{"formula": "C54 TiSi2", "sg": "Fddd", "case": "Pd on Ti's site", "xc": "r²SCAN", "remark": "not checked against measurements", "lowest principal elastic dipole moment (positive sign: defect expands the lattice) [eV]": -3.3, "middle principal value of the elastic dipole tensor P_ij (positive = expands the crystal) [eV]": -0.5, "elastic dipole tensor, max. principal value (> 0 for expansion) [eV]": 2.0}
{"formula": "gaseous GeF3Cl⁻", "case": "doublet, anion of: chlorotrifluorogermane", "xc": "ωB97X-D3(BJ)", "minimum center–ligand bond length r(Ge–F) [Å]": 1.767, "longest Ge–F distance from the central atom to a ligand [Å]": 1.820, "r(Ge-Cl) [Å]": 2.403, "smallest Cl–Ge–F bond angle [deg]": 97, "largest Cl–Ge–F bond angle [deg]": 159, "smallest F–Ge–F bond angle [deg]": 96}
{"formula": "the gas-phase reaction SnMe3(nBu) → SnHMe3 + C4H8", "case": "C4H8: 1-butene", "xc": "ωB97M(2)//PBE0-D3(BJ)", "remark": "not checked against measurements", "single-step enthalpy barrier at 298 K [kJ/mol]": 318.1}
{"formula": "Al7BN8", "sg": "Cm", "case": "Ta on Al's site, an ordered alloy, on the 4b site with 4 N neighbours at a mean 1.90 Å", "xc": "r²SCAN", "minimum Ta–N interatomic distance in charge state -1 [Å]": 2.01, "Ta dopant offset from the lattice site at q = -1 [Å]": 0.28, "minimum Ta–N interatomic distance in charge state -3 [Å]": 2.04, "Ta dopant offset from the lattice site at q = -3 [Å]": 0.30}
{"formula": "gaseous MoHF3", "case": "name: trifluorohydridomolybdenum", "xc": "binary-encounter-Bethe (BEB) theory on Hartree-Fock orbitals with an ωB97M-V threshold", "remark": "not checked against measurements; Hartree-Fock's electronic state may differ from DFT's", "maximum total electron-impact ionization cross section [Å²]": 7.23, "incident electron energy at maximum ionization cross section [eV]": 108}
{"formula": "gaseous InMe3(NH3)", "case": "name: amminetrimethylindium", "xc": "ωB97M-V//ωB97X-D3(BJ)", "cation energy change on optimisation from the neutral molecule's geometry [eV]": -1.05}
{"formula": "H2O adsorbed on chlorinated α-Al2O3(0001), with 5.1 terminal Cl and 5.1 bridging OH per nm²", "case": "coverage 0.73 per nm², intact", "xc": "r2SCAN+rVV10", "remark": "not checked against measurements", "binding energy to the surface (negative if bound) [eV]": -0.86}
{"formula": "a-SiO₂ terminated by OH at an areal density of 4.1 nm⁻²", "case": "band of the bend of OH bonded to Si (the lower in wavenumber of 2 such; one mode per cell) at the reacting site after the step O-H* + SiMe3(NMe2) → O-SiMe2(NMe2)* + CH4, 1.5 nm² cell", "xc": "r2SCAN+rVV10", "remark": "not checked against measurements; one small patch, and a learned potential made the glass; noisy force constants; the product may have lower forms", "IR intensity per cell from the dynamic dipole normal to the surface [km/mol]": 9.8}
{"formula": "monoclinic HfO₂", "case": "Bᵢ center, net spin 0 μB at charge +3 and 1 μB at charge +2, in a metastable form at charge +3", "xc": "r²SCAN", "remark": "one charge is never the lowest (negative U); such values missed their lab check", "Franck–Condon relaxation energy in charge state +3 after a vertical transition from charge state +2 [eV]": 1.99, "Huang–Rhys S of the final charge state +3 after a vertical transition at the geometry of charge state +2": 51, "effective phonon frequency ħΩ for charge state +3 in the +3/+2 configuration coordinate diagram [meV]": 36, "effective phonon frequency ħΩ for charge state +2 in the +3/+2 configuration coordinate diagram [meV]": 42}
{"formula": "MoSi₂", "case": "[3-31]-oriented step edge on the (110) face, C11b structure, unreconstructed, one layer high, from the vicinal (4 3 -3) surface with terraces 7.9 Å wide, for the Mo atom with 6 neighbours within 3.13 Å", "xc": "GGA-PBEsol", "outward relaxation perpendicular to the vicinal surface relative to the bulk-terminated position [Å]": -0.11, "mean bond-length relaxation (d − d_bulk)/d_bulk [%]": -3.1, "occupied d-band center relative to the Fermi level [eV]": -2.18}
{"formula": "the gas-phase ion-pair formation e⁻ + TiClBr3 → TiBr3⁺ + Cl⁻ + e⁻", "xc": "PBE0-D3(BJ)//ωB97X-D3(BJ)", "remark": "not checked against measurements", "thermochemical reaction threshold ΔE(0 K) [eV]": 8.97}
{"formula": "a-Si₃N₄ surface bearing 4.3 NH₂ groups and 4.3 NH groups per nm²", "case": "reaction N-H* + MoO2Br2 → N-MoO2Br* + HBr at a full inhibitor layer of acetic acid (bound by AcOH + NH2* → C2H3O2* + NH3; 4.3 per nm²), 1.16 nm² cell", "xc": "r2SCAN+rVV10", "remark": "one patch of a glass that a learned potential made; the slab has a lower form", "Bader charge of the reacting N atom at the transition state [e]": -1.94, "Bader charge of the reacting H atom at the transition state [e]": 0.33, "Bader charge of the reacting Mo atom at the transition state [e]": 2.44, "Bader charge of the reacting Br atom at the transition state [e]": -0.40}